Computed values

* Mn3Si3O10 (C2/c): r2SCAN+U shifted to the HSE06 gap refractive index at 589 nm in a direction 20° from the a axis 1.76, b-axis refractive index at 589 nm 1.87, principal refractive index at 589 nm (axis inclined 17° to c) 1.92
* Mg2LiRbCl6 (C2/c): r2SCAN+rVV10 hole effective mass at 2° from the a axis 10 m0, hole effective mass along the b axis 18 m0, hole effective mass m_h* at 2° from the (001) normal 30 m0
* AcPb2TlBr8 (P2/m): r2SCAN+rVV10 average Tl Bader charge 0.69 e, average Pb Bader charge 1.23 e, average Ac Bader charge 2.18 e, average Br Bader charge -0.67 e
* NiMgY2O6 (P2_1/c): r2SCAN+U atomic volume 11 Å3/atom